| Compound | Space group | Theory | Remark | Mean electron effective mass [electron masses] | experiment |
|---|---|---|---|---|---|
| hexagonal CaInAsO | #186 | HSE06 hybrid DFT | - | 0.17 | - |
| In2Al2As3Sb | Amm2 | mBEEF | doubtful: the gap is so narrow that the bands may be inverted | 0.07 | - |
| CsKSeS | P3m1 | HLE17 | - | 0.59 | - |
| PtSe2O8 | C2/m | r2SCAN+D3(BJ) | doubtful: it relaxed to a cell whose proportions differ from the given one's by over 8% | 1.77 | - |
| monoclinic Al2Si2O7 | #12 | vdW-DF-cx | - | 0.41 | - |
| Na2AcYTe3S | Pm | DFT (PBEsol) | - | 0.47 | - |
| tetragonal CuAl2AsS2 | #119 | DFT (PBEsol) | - | 0.26 | - |
| rhombohedral Au3TaSeTe3 | #160 | r2SCAN meta-GGA | - | 0.33 | - |
| rhombohedral RbInC2O6 | #148 | DFT-LDA | - | 0.90 | - |
| tetragonal K2ScBO4 | #82 | r2SCAN meta-GGA | - | 0.50 | - |
| Al3As2N | Cmc21 | r2SCAN meta-GGA | doubtful | 0.34 | - |
| Li2TlPBr6 | R-3 | DFT (PBEsol) | - | 0.57 | - |
| orthorhombic SrPb4Se2S3 | #71 | GAM | doubtful | 0.42 | - |
| K2LuAlO4 | P2/m | r2SCAN meta-GGA | - | 0.42 | - |
| tetragonal AgZnAsO4 | #82 | r2SCAN meta-GGA | - | 0.35 | - |
| CuAu-type CuGaS2 | - | DFT-LDA | - | 0.13 | CuGaS2 (I-42d): electron mass 0.13 m_e (phase-shift-difference) |
| trigonal SnSi5 | #156 | r2SCAN meta-GGA | doubtful: the gap is so narrow that the bands may be inverted | 0.28 | - |
| tetragonal TiSi4C5 | #82 | r2SCAN meta-GGA | - | 0.92 | - |
| monoclinic PbSiS2Se2 | #5 | WC | - | 0.52 | - |
| rhombohedral BaSrBiBr | #166 | r2SCAN+D4 | - | 0.23 | - |
| monoclinic ordered In0.2Al0.8Sb0.2P0.8 | #8 | DFT (PBEsol) | doubtful | 0.35 | - |
| SrVP2O8 | C2/m | r2SCAN meta-GGA | doubtful | 3.42 | - |
| rhombohedral Cd3BeS2Se2 | #160 | DFT (PBEsol) | - | 0.12 | - |
| KBaOH | P4/nmm | DFT (PBEsol) | - | 0.56 | - |
| monoclinic TlHI2 | #15 | DFT-LDA | - | 0.39 | - |
| triclinic Au2ZnSnS3Se | #1 | DFT (PBEsol) | - | 0.32 | - |
| rhombohedral Y3Sc2In2N7 | #166 | r2SCAN meta-GGA | - | 0.45 | - |
| orthorhombic PdPt3S4 | #69 | r2SCAN meta-GGA | - | 0.80 | - |
| orthorhombic Na2PtS2 | #71 | HSE06 hybrid DFT | doubtful | 0.41 | - |
| hexagonal Zn3STe2 | #186 | mTASK | - | 0.24 | - |
| monoclinic ordered Cd0.5Hg0.5S0.75Te0.25 | #7 | HISS | - | 0.12 | - |
| tetragonal K2O | #136 | DFT-LDA | - | 0.35 | - |